Simulation summary

Crystal, Symmetry, Case, Method, Remark, Result
initially bare MgO(100) with 5.7 O per nm² removed and 2 Br put in place of each, -, "periodic surface cell, 1.41 nm² in area", RPBE//r2SCAN+rVV10, "a rebuilt layer, which a real surface needn't reach", shift of the vacuum level from the unmodified surface (against the potential deep in the slab) 2.33 eV
ZnTe, F-43m, "Ge on Zn's site, net spin 0 μB at charge +2 and 1 μB at charge +1", DD-r2SCAN, "such barriers missed their lab check, and real ones can be far lower", Marcus capture barrier (electron capture at charge +2) 1.95 eV; classical capture barrier from the configuration-coordinate curves (hole capture at charge +1) 0.07 eV; Marcus capture barrier (hole capture at charge +1) 0.04 eV
zircon (O4SiZr), -, "lanthanum-for-zirconium substitution, spin magnetic moments of 2 and 1 μB in charge states +1 and 0, respectively", DFT-r2SCAN, less sure for a partly filled level; one charge would lose its carrier to a band; depends on the cell's size; such values missed their lab check, emission width at 0 K (electron capture at charge +1) 0.40 eV
clean Cu(100) surface, -, "surface Cu atom (bonded to H and 8 Cu, and to Si of the adsorbate; 0.1 Å above the adsorbate-free surface's top heavy atom; one of 2 alike) beside intact adsorbed SiH4, coverage 0.99 × 10¹⁴ cm⁻²", RPBE ΔSCF on r2SCAN+rVV10 geometries, "its lab check passed, but had no case like this; at best metastable, as a reacted form is lower", "core-level Cu 2p3/2 binding energy (from the Fermi level, calibrated to one measured line) 933.20 eV; core-level Cu 2p3/2 binding-energy shift (relative to the substrate's own line) 0.39 eV"
"In-Ga-Zn oxide (amorphous, 1:3:6 metal atomic ratio)", -, "O atom (bonded to 1 In, 1 Ga and 1 Zn; 3.07 Å from the defect) at an O vacancy holding one H (charge -1; as H on metal; the missing O was bonded to 1 In, 1 Ga and 2 Zn; nearest metals Zn at 1.5 Å, Ga at 1.7 Å, Zn at 2.0 Å, In at 2.6 Å and Ga at 3.5 Å)", DFT-r2SCAN, "not checked against measurements; a learned potential made the glass; metals trap two of the electrons, and in HSE06 such forms are almost never as stable as charge +1; without the cell's charged background, about 0.2 eV higher per unit of positive charge; with the core hole its sign may differ", initial-state O 1s binding-energy shift (relative to its element's mean in the defect-free film) -0.22 eV; initial-state O 1s binding-energy shift (relative to the same atom without the defect) -0.20 eV
near-interfacial V_O (H added) in Al2O3/Ge(001), -, "a-Al2O3 region, 0.4 Å from interface 1 (top face of Ge(001) facing Al2O3)", HISS, one site in one model; shallow levels aren't counted; includes a wider rearrangement of the stack; its rebonding leaves an atom further out short of a bond, stable charge with the Fermi level at the VBM of Ge 1 e; stable charge with the Fermi level at the CBM of Ge -1 e
hexagonal La2O3, -, "complex formed by a nitrogen-for-oxygen substitution and a nitrogen-for-oxygen substitution, charge +3, spin 1/2, on the O site with 4 La at a mean 2.39 Å and the O site with 4 La at a mean 2.39 Å, about Ci symmetry, nucleus: La with 6 O at 2.34 to 2.71 Å and 1 N at 2.98 Å, 2.98 Å from the atom with the most spin, mean of 2 alike", r2SCAN on HSE06 geometries, the isotropic part lacks core polarization, isotropic ¹³⁹La hyperfine coupling a -4.78 MHz; axial ¹³⁹La hyperfine coupling b (A∥ = a + 2b) 0.32 MHz
gaseous tBu-amd, -, "name: the neutral radical of the N,N'-di-tert-butylacetamidinato ligand", binary-encounter-Bethe (BEB) theory on G0W0 levels//ωB97X-D3(BJ), not checked against measurements, total electron-impact ionization cross section at 10 eV 0.224 Å²; total electron-impact ionization cross section at 12 eV 0.992 Å²; total electron-impact ionization cross section at 15 eV 3.98 Å²; total electron-impact ionization cross section at 20 eV 11.4 Å²; total electron-impact ionization cross section at 30 eV 22.2 Å²; total electron-impact ionization cross section at 50 eV 31.1 Å²
near-interface oxygen interstitial in Al2O3/4H-SiC(0001), -, "0.4 Å into the amorphous Al2O3 from interface 2, the C face, (000-1), of 4H-SiC against Al2O3, bonded to 1 C + 2 Si at charge +2, bonded to 1 Al + 1 C at charge -2", DFT-r2SCAN, one site in one model; shallow levels aren't counted; includes a wider rearrangement of the stack; involves a charge that breaks a bond of the interface's own, stable charge with the Fermi level at the VBM of 4H-SiC 0.00 e; stable charge with the Fermi level at the CBM of 4H-SiC -2 e
single-layer WS2 nanosheet, -, "one impact of a neutral 15 eV Ar atom, incident along the normal, aimed at a point 0.1 Å from the highest W atom, on a line that passes 1.77 Å from S at the top and 1.80 Å from S at the top, slab at 0 K", r2SCAN molecular dynamics, "not checked against measurements; one trajectory, not a mean", number of the slab's bonds left broken 0.00
amorphous In-Ga-Zn oxide (In:Ga:Zn = 2:1:3), -, "O atom (bonded to 2 In and 2 Zn at 1.98 to 2.13 Å), defect-free, quenched sample 6", LAK on r2SCAN geometries, such values missed their lab check; a learned potential made the glass, quadrupole coupling C_Q of ¹⁷O -2.90 MHz
a single Nb adatom at a close-packed step of Ta(110), -, -, RPBE, the same calculation in r2SCAN+rVV10 missed its lab check on barriers, "hopping barrier on the upper terrace 0.411 eV; hopping barrier along the step's foot 0.463 eV; barrier for descending the step by a hop, from its upper edge 1.791 eV; Ehrlich-Schwoebel barrier by a hop (descent saddle less terrace saddle) 1.265 eV; barrier for descending the step by exchange, from its upper edge 0.375 eV; Ehrlich-Schwoebel barrier by exchange (descent saddle less terrace saddle) -0.151 eV"
surface reaction PtF6* + Si* ⟶ PtF5* + SiF* on the Pt(111) slab, -, -, harmonic transition-state theory on optB88-vdW//rev-vdW-DF2, "the same calculation in rev-vdW-DF2 missed its lab check on barriers; the saddle is only one stage's, and another may be higher; DFT didn't follow the whole path", "log10 of the backward rate constant in s⁻¹ (300 °C, per site at unit coverages) -10.8"
fluorite CaF2, -, "yttrium-for-calcium substitution, total magnetic moment 1 μB for q = 0 and 0 μB for q = -1, metastable configuration at q = 0", DFT-HSE06, one charge is never the lowest (negative U), mass-weighted displacement ΔQ between the charge states (0/-1) 2.74 amu^½ Å; largest displacement of an atom between the charge states (0/-1) 0.37 Å
reaction CoCp(CO)2* → CoCp(CO)* + CO* on Si-terminated CoSi2(111) precovered with 6.1 I per nm², -, slab area 1.49 × 10⁻¹⁴ cm² per cell, RPBE//rev-vdW-DF2, "the layer rearranges into a higher form than its reference, and a lower one may exist; the search may have missed a lower arrangement of the layer; it binds differently on the clean surface", "energy of the transition state less that on the clean surface, both relative to the gas 2.76 eV"
"In-Ga-Zn oxide (amorphous, 2:1:1 metal atomic ratio)", -, "Zn atom (bonded to 4 O; 3.98 Å from the defect) at an O vacancy with one H 2.9 Å away (charge -1; as H on metal; the missing O was bonded to 2 In, 1 Ga and 1 Zn; the metals nearest to the vacant site are Ga at 1.6 Å, In at 1.9 Å, Zn at 2.3 Å, In at 2.3 Å and Zn at 3.0 Å)", DFT-r2SCAN, "not checked against measurements; a learned potential made the glass; it may ionize in a larger cell; metals trap two of the electrons, and in HSE06 such forms are almost never as stable as charge +1; without the cell's charged background, about 0.2 eV higher per unit of positive charge; with the core hole its sign may differ", initial-state Zn 1s binding-energy shift (relative to its element's mean in the defect-free film) -0.19 eV; initial-state Zn 1s binding-energy shift (relative to the same atom without the defect) 0.02 eV
Be atom dissolved interstitially in amorphous Ru50Zr50, -, "relaxed from the largest voids, site-averaged", PBEsol on r2SCAN geometries, the same calculation in r2SCAN missed its lab check; a learned potential made the glass; some hops end in hardly any well; single hops understate the barrier to diffusion, barrier of the easiest single hop 1.15 eV
(101) face of alpha-cristobalite SiO2 carrying 4.9 hydroxyls per square nanometre as single silanols, -, "surface O atom (bonded to Si, and to La of the adsorbate; level with the adsorbate-free surface's top heavy atom) beside the adsorbed product of the step O-La(C5H5)2* + O3 → O-La(C5H5)(C5H5O3)* (earlier: LaCp3 binds at O-H and loses Cp as CpH), coverage 0.61 × 10¹⁴ cm⁻²", PBEsol ΔSCF on r2SCAN+rVV10 geometries, "its lab check passed, but had no case like this; the product may have lower forms", "core-level O 1s binding energy (from the vacuum level of the adsorbate-free surface, calibrated to one measured line) 535.79 eV; core-level O 1s binding-energy shift (relative to the substrate's own line) -2.15 eV"
γ-InSe, R3m, "Bi on Se's site, on the 3a site with 3 In neighbours at a mean 2.65 Å", DFT-HSE06, -, "distance from the Bi atom to its nearest neighbour, In (charge 0) 2.82 Å; displacement of the Bi atom from the lattice site (charge 0) 0.41 Å; distance from the Bi atom to its nearest neighbour, In (charge -1) 2.81 Å; displacement of the Bi atom from the lattice site (charge -1) 0.49 Å"
free-standing (-111) slab of monoclinic (P21/c) ZrO2 with 6 cation layers, -, "bare slab, 1 La substituting Zr plus 1 F substituting O per 44 Å², dopants in the outermost cation plane", r2SCAN+rVV10, not checked against measurements; the k-mesh can miss a band edge, ionisation energy (face near the dopants) 6.07 eV; ionisation energy (far face) 6.84 eV; electron affinity (face near the dopants) 2.19 eV; electron affinity (far face) 2.97 eV; computed band gap (counting any surface states) 3.9 eV
interstitial Au in a-SiN:H with 20 at.% H, -, "charge state +1, EF at midgap, averaged over the lowest-energy site of each cell", DFT-r2SCAN, not checked against measurements; the glass is a bond-switching model; the guest binds to a flaw of the glass in some cells, solution energy (against bulk Au) 1.54 eV; solution energy (against a free Au atom) -1.89 eV
gaseous TaF4(OH), -, name: tetrafluoro(hydroxo)tantalum, G0W0@ωB97X-D3(BJ)//ωB97X-D3(BJ), not checked against measurements, "binding energy of occupied level 1 (counted from the highest, with levels of like energy grouped) 13.9 eV; binding energy of occupied level 2 (counted from the highest, with levels of like energy grouped) 14.8 eV; binding energy of occupied level 3 (counted from the highest, with levels of like energy grouped) 15.2 eV; binding energy of occupied level 4 (counted from the highest, with levels of like energy grouped) 15.6 eV; binding energy of occupied level 5 (counted from the highest, with levels of like energy grouped) 15.9 eV; binding energy of occupied level 6 (counted from the highest, with levels of like energy grouped) 16.2 eV"
amorphous In-Ga-O with In:Ga = 1:1, -, "Ga atom (bonded to 5 O; 3.51 Å from the defect) at an O vacancy with one H 3.3 Å away (charge -1; as H on metal; the missing O was bonded to 1 In and 2 Ga; the metals nearest to the vacant site are In at 1.5 Å, Ga at 1.7 Å, Ga at 2.7 Å, Ga at 3.5 Å and In at 3.7 Å)", DFT-r2SCAN, "not checked against measurements; a learned potential made the glass; metals trap two of the electrons, and in HSE06 such forms are almost never as stable as charge +1; without the cell's charged background, about 0.2 eV higher per unit of positive charge; with the core hole its sign may differ", initial-state Ga 1s binding-energy shift (relative to its element's mean in the defect-free film) -0.02 eV; initial-state Ga 1s binding-energy shift (relative to the same atom without the defect) -0.16 eV
reactant complex of the gas-phase abstraction Mo((CH3)3CN)2(N(CH3)2)2 + CH3 → Mo(CH3C(CH2)(CH3)N)((CH3)3CN)(N(CH3)2)2 + CH4, -, spin-1/2 state, PBE0-D3(BJ)//ωB97X-D3(BJ), not checked against measurements, enthalpy at 298 K relative to the separated reactants -9.9 kJ/mol
orthorhombic HfO2, #29, "(100) slab, polar orthorhombic structure, axes b < c < a, 15.7 Å slab, relaxed in the 1×1 cell, cut between atomic planes 0.17 Å apart, with O outermost on both sides, for the O atom 1.80 Å below the outermost atom", DFT-r2SCAN, may depend on the slab's thickness; not fully relaxed, outward displacement from the bulk site -0.03 Å; lateral displacement from the bulk site 0.26 Å; Bader charge -1.30 e; shortest O-Hf distance 1.968 Å
c-BN, -, "complex formed by a boron vacancy defect and interstitial hydrogen, charge +1, spin 3/2, about C3v symmetry, nucleus: N with 3 B at 1.53 Å, with the most spin, mean of 3 alike", r2SCAN on HSE06 geometries, a state with opposed spins is lower; not HSE06's ground state; in a test radical the isotropic part was over 25% off the all-electron value, isotropic ¹⁴N hyperfine coupling a 17.3 MHz; axial ¹⁴N hyperfine coupling b (A∥ = a + 2b) 11.2 MHz
polar orthorhombic (Pca21) HfO2 with Y on 12.5% of the cation sites and compensating vacancies on 3.12% of the O sites, -, "clamped to the polar phase's (001) plane at -2% biaxial strain, in its own lowest orientation, one quasi-random Hf28Y4O62 cell", DFT-PBEsol, not checked against measurements, shortest edge of the pseudocubic cell 4.954 Å; middle edge of the pseudocubic cell 5.134 Å; longest edge of the pseudocubic cell 5.277 Å
orthorhombic (Pca2_1) ZrO2(001) ferroelectric capacitor with Ti-terminated TiN(111) electrodes at zero bias, -, "8 cation planes thick, rock-salt TiN strained to fit the film, abrupt single-domain model, polarization counted from cubic fluorite, with 1/2 H added for each outermost cation at its top interface", LDA on r2SCAN+rVV10 geometries, "not checked against measurements; a band edge is near the Fermi level in r2SCAN+rVV10, so carriers may spill into the film; electrons in the film probably pin an interface's barrier; such voltages were far off in lab checks, mostly with the wrong sign", "built-in voltage (top electron barrier minus bottom, at zero displacement field) 0.04 V"
amorphous Ga-Zn-O with Ga:Zn = 5:1, -, "O atom (bonded to 2 Ga and 1 Zn at 1.78 to 2.11 Å), melt-quench model no. 4, without defects", LAK on r2SCAN geometries, such values missed their lab check; a learned potential made the glass, quadrupole coupling C_Q of ¹⁷O -4.42 MHz
hexagonal NV, #187, "vacancy-assisted iridium migration, N-site substitutional–vacancy pair, vacancy also on the N site", PBEsol on r2SCAN geometries, the same calculation in r2SCAN missed its lab check; may not be converged with the cell's size; an upper bound, activation energy of diffusion at a fixed vacancy concentration 2.28 eV
4H-CSi, #186, "complex formed by a beryllium-for-silicon substitution and a beryllium-for-silicon substitution, 4H polytype, charge -1, spin 1/2, on the hexagonal site of Si and the hexagonal site of Si, about C1 symmetry, nucleus: C with 3 Si at 1.86 to 1.87 Å, with the most spin", r2SCAN on HSE06 geometries, in a test radical the isotropic part was over 25% off the all-electron value, isotropic ¹³C hyperfine coupling a 86.6 MHz; axial ¹³C hyperfine coupling b (A∥ = a + 2b) 45.9 MHz
"Rh(CH2CHCH2)(CO)2* dissociation to Rh(CO)2* + CH2CHCH2* on Rh-precovered RhAl(110) (Al/Rh termination, 15.8 Rh adatoms nm⁻²)", -, slab area 1.01 × 10⁻¹⁴ cm² per cell, harmonic transition-state theory on r2SCAN+rVV10//rev-vdW-DF2, "the same calculation in rev-vdW-DF2 missed its lab check on clean surfaces' barriers; the saddle is mainly another motion than the bond's breaking; may be too fast, as any rise to the separated fragments isn't counted", log10 of the reaction probability per collision from the gas (300 °C) 0.0